monoclinic ZnAs2, temperature: 300 by DFT-r2SCAN => largest eigenvalue of κ_lat (r2SCAN, phonon BTE, T = 300 K) 10.26 W/mK, direction-averaged phonon thermal conductivity of the isotopically pure crystal at 300 K from the Boltzmann transport equation with r2SCAN 8.33 W/mK, r2SCAN BTE 4ph share of heat-carrying phonon scattering at T = 300 K 6.6 %, mean free path above which phonons carry half of the heat at 300 K (Boltzmann transport, r²SCAN) 130.4 nm, phononic thermal conductivity κph parallel to the crystallographic a axis at 300 K from the BTE at the r2SCAN level 7.34 W/mK, b-axis lattice thermal conductivity at 300 K from the Boltzmann transport equation with r2SCAN 7.25 W/mK
Cs3NaS2 (Ibam) by r²SCAN+rVV10 => largest eigenvalue of κ_lat (r2SCAN, phonon BTE, T = 300 K) 0.94 W/mK
Al2SbP (P-4m2, #115), temperature: 300, grain: 20 by DFT-r2SCAN => largest eigenvalue of κ_lat (r2SCAN, phonon BTE, T = 300 K) 49.78 W/mK, direction-averaged phonon thermal conductivity of the isotopically pure crystal at 300 K from the Boltzmann transport equation with r2SCAN 45.65 W/mK, r2SCAN BTE 4ph share of heat-carrying phonon scattering at T = 300 K 10.4 %, mean free path above which phonons carry half of the heat at 300 K (Boltzmann transport, r²SCAN) 294.2 nm, phononic thermal conductivity κph parallel to the crystallographic a axis at 300 K from the BTE at the r2SCAN level 49.78 W/mK, b-axis lattice thermal conductivity at 300 K from the Boltzmann transport equation with r2SCAN 49.78 W/mK
antifluorite Mg2Ge by r²SCAN+rVV10 => largest eigenvalue of κ_lat (r2SCAN, phonon BTE, T = 300 K) 10.44 W/mK
MgAl2S4 (Fd-3m, #227) by DFT-r2SCAN => largest eigenvalue of κ_lat (r2SCAN, phonon BTE, T = 300 K) 10.59 W/mK
Ti3Sn7O20 (Cmmm) by DFT-r2SCAN => largest eigenvalue of κ_lat (r2SCAN, phonon BTE, T = 300 K) 18.71 W/mK
MgHgTe2 (I-42d), temperature: 300 by r²SCAN+rVV10 => largest eigenvalue of κ_lat (r2SCAN, phonon BTE, T = 300 K) 0.73 W/mK, direction-averaged phonon thermal conductivity of the isotopically pure crystal at 300 K from the Boltzmann transport equation with r2SCAN 0.72 W/mK, r2SCAN BTE 4ph share of heat-carrying phonon scattering at T = 300 K 33.3 %, mean free path above which phonons carry half of the heat at 300 K (Boltzmann transport, r²SCAN) 26.4 nm, phononic thermal conductivity κph parallel to the crystallographic a axis at 300 K from the BTE at the r2SCAN level 0.70 W/mK, b-axis lattice thermal conductivity at 300 K from the Boltzmann transport equation with r2SCAN 0.70 W/mK
ScVO2(SO3)2 (P21/c, #14) by DFT-r2SCAN => largest eigenvalue of κ_lat (r2SCAN, phonon BTE, T = 300 K) 2.21 W/mK